DFT results

DFT (r2SCAN) run on the Σ57 (871)[-111] symmetric tilt grain boundary in bcc Ta finished: minimum Ta-Ta distance = 2.61 angstrom